Calculations on wurtzite AlN alloyed with Zn and Zr at 16.7% and 16.7% of the cation sites, respectively ((0001) film at -3% biaxial strain, one quasi-random Al32Zn8Zr8N48 cell) with LDA (remark: not checked against measurements) yield an ε_11^S (static, ⊥ c) of 10.51 and a c-axis static dielectric constant, strain-clamped of 13.28.
Calculations on wurtzite GaN with Gd on 33.3% of the cation sites ((0001) film at -1% biaxial strain, one quasi-random Ga32Gd16N48 cell) with LDA (remark: not checked against measurements) yield an ε_11^S (static, ⊥ c) of 12.18 and a c-axis static dielectric constant, strain-clamped of 14.59.
With HSE06, we obtain for wurtzite AlN alloyed with B and Y at 4.17% and 4.17% of the cation sites, respectively (stress-free, one quasi-random Al44B2Y2N48 cell) an ε_11^S (static, ⊥ c) of 8.38 and a c-axis static dielectric constant, strain-clamped of 9.70.
Calculations on wurtzite GaN alloyed with Li and P at 12.5% and 12.5% of the cation sites, respectively (stress-free, one quasi-random Ga36Li6P6N48 cell) with r²SCAN+rVV10 (remark: not checked against measurements) yield an ε_11^S (static, ⊥ c) of 10.60 and a c-axis static dielectric constant, strain-clamped of 12.98.
With r²SCAN+rVV10, we obtain for wurtzite AlN doped with 33.3% Sc on the cation sites ((0001) film at -1% biaxial strain, one quasi-random Al32Sc16N48 cell) (remark: not checked against measurements) an ε_11^S (static, ⊥ c) of 9.31 and a c-axis static dielectric constant, strain-clamped of 12.20.
Calculations on wurtzite Al0.67Sc0.33N co-doped with Be on 4.17% of cation sites and O on 4.17% of anion sites (stress-free, one quasi-random Al30Sc16Be2N46O2 cell) with PBEsol yield an ε_11^S (static, ⊥ c) of 9.95 and a c-axis static dielectric constant, strain-clamped of 14.30.
With r2SCAN, we obtain for wurtzite GaN doped with 4.17% Sb on the cation sites (stress-free, one quasi-random Ga46Sb2N48 cell) (remark: not checked against measurements) an ε_11^S (static, ⊥ c) of 11.40 and a c-axis static dielectric constant, strain-clamped of 12.68.
Calculations on wurtzite GaN doped with 41.7% Sc on the cation sites ((0001) film at +1% biaxial strain, one quasi-random Ga28Sc20N48 cell) with LDA (remark: not checked against measurements) yield an ε_11^S (static, ⊥ c) of 11.39 and a c-axis static dielectric constant, strain-clamped of 15.33.
With r²SCAN+rVV10, we obtain for wurtzite GaN alloyed with Mg and Nb at 8.33% and 4.17% of the cation sites, respectively (stress-free, one quasi-random Ga42Mg4Nb2N48 cell) (remark: not checked against measurements) an ε_11^S (static, ⊥ c) of 9.98 and a c-axis static dielectric constant, strain-clamped of 11.20.
With r2SCAN, we obtain for wurtzite GaN doped with 50% In on the cation sites (stress-free, one quasi-random Ga24In24N48 cell) (remark: not checked against measurements) an ε_11^S (static, ⊥ c) of 11.43 and a c-axis static dielectric constant, strain-clamped of 12.70.
Calculations on wurtzite AlN doped with 33.3% In on the cation sites ((0001) film at +2% biaxial strain, one quasi-random Al32In16N48 cell) with PBEsol (remark: not checked against measurements) yield an ε_11^S (static, ⊥ c) of 10.18 and a c-axis static dielectric constant, strain-clamped of 11.70.
With PBEsol, we obtain for wurtzite Al0.83Sc0.17N doped with 8.33% In on the cation sites (stress-free, one quasi-random Al36Sc8In4N48 cell) an ε_11^S (static, ⊥ c) of 9.48 and a c-axis static dielectric constant, strain-clamped of 11.86.
With LDA, we obtain for wurtzite AlN co-doped with Hf on 8.33% of cation sites and C on 8.33% of anion sites (stress-free, one quasi-random Al44Hf4C4N44 cell) an ε_11^S (static, ⊥ c) of 8.99 and a c-axis static dielectric constant, strain-clamped of 13.85.
Calculations on wurtzite GaN alloyed with Mg and Si at 16.7% and 16.7% of the cation sites, respectively (stress-free, one quasi-random Ga32Mg8Si8N48 cell) with r²SCAN+rVV10 (remark: not checked against measurements) yield an ε_11^S (static, ⊥ c) of 9.47 and a c-axis static dielectric constant, strain-clamped of 10.46.
With r2SCAN, we obtain for wurtzite GaN with Sc on 25% of the cation sites (stress-free, one quasi-random Ga36Sc12N48 cell) (remark: not checked against measurements) an ε_11^S (static, ⊥ c) of 10.46 and a c-axis static dielectric constant, strain-clamped of 12.57.
Calculations on wurtzite Al0.75Sc0.25N doped with 8.33% Ga on the cation sites ((0001) film at +3% biaxial strain, one quasi-random Al32Sc12Ga4N48 cell) with r²SCAN+rVV10 (remark: not checked against measurements) yield an ε_11^S (static, ⊥ c) of 9.74 and a c-axis static dielectric constant, strain-clamped of 14.16.
With r²SCAN+rVV10, we obtain for wurtzite-type Al0.75Sc0.25N containing Ge at 12.5% of cation sites and charge-balancing cation vacancies at 4.17% of cation sites (stress-free, one quasi-random Al28Sc12Ge6N48 cell) an ε_11^S (static, ⊥ c) of 9.51 and a c-axis static dielectric constant, strain-clamped of 14.73.
With r²SCAN+rVV10, we obtain for wurtzite-type Zn0.67Mg0.33O containing In at 8.33% of cation sites and charge-balancing cation vacancies at 4.17% of cation sites (stress-free, one quasi-random Zn26Mg16In4O48 cell) (remark: not checked against measurements) an ε_11^S (static, ⊥ c) of 7.36 and a c-axis static dielectric constant, strain-clamped of 11.90.
With HSE06, we obtain for wurtzite Al0.67Sc0.33N alloyed with Zn and Ti at 8.33% and 8.33% of the cation sites, respectively (stress-free, one quasi-random Al24Sc16Ti4Zn4N48 cell) an ε_11^S (static, ⊥ c) of 10.15 and a c-axis static dielectric constant, strain-clamped of 15.53.
Calculations on wurtzite BeO doped with 8.33% Mg on the cation sites (stress-free, one quasi-random Be44Mg4O48 cell) with HSE06 (remark: not checked against measurements) yield an ε_11^S (static, ⊥ c) of 6.98, a c-axis static dielectric constant, strain-clamped of 8.00, an electronic dielectric constant in the basal plane of 2.92 and an ε_zz^∞ (z ∥ c) of 2.97.
Calculations on wurtzite AlN alloyed with Mg and Ta at 25% and 12.5% of the cation sites, respectively ((0001) film at -2% biaxial strain, one quasi-random Al30Mg12Ta6N48 cell) with r²SCAN+rVV10 (remark: not checked against measurements) yield an ε_11^S (static, ⊥ c) of 8.66 and a c-axis static dielectric constant, strain-clamped of 10.53.
Calculations on wurtzite AlN alloyed with Mg and Ta at 25% and 12.5% of the cation sites, respectively (stress-free, one quasi-random Al30Mg12Ta6N48 cell) with HSE06 yield an ε_11^S (static, ⊥ c) of 8.80 and a c-axis static dielectric constant, strain-clamped of 11.16.
Calculations on Y-doped wurtzite AlN with Y on 25% of cation sites, filling adjacent (0001) planes one after another (stress-free, Al36Y12N48 cell) with PBEsol (remark: the cell is held, and may deform if free) yield an ε_11^S (static, ⊥ c) of 11.19 and a c-axis static dielectric constant, strain-clamped of 10.95.
Calculations on wurtzite ZnO doped with 16.7% Be on the cation sites (stress-free, one quasi-random Zn40Be8O48 cell) with PBEsol (remark: not checked against measurements) yield an ε_11^S (static, ⊥ c) of 9.41 and a c-axis static dielectric constant, strain-clamped of 10.32.